[r2SCAN+rVV10 on r2SCAN geometries] AlSb (aluminium antimonide) in F-43m, No. 216, brittle cleavage parallel to the (100) crystallographic plane, interlayer spacing 1.54 Å at the cut, Al termination on one face and Sb on the other (remark: not checked against measurements): peak traction (in rigid separation, estimated at r2SCAN's peak opening) = 21.0 GPa
[PBEsol on rescaled r2SCAN geometries] PbS (lead sulphide) in Fm-3m, No. 225, brittle cleavage parallel to the (111) crystallographic plane, interlayer spacing 1.73 Å at the cut, Pb termination on one face and S on the other (remark: not checked against measurements; may be of another magnetic state): peak traction (in rigid separation, estimated at r2SCAN's peak opening) = 15.5 GPa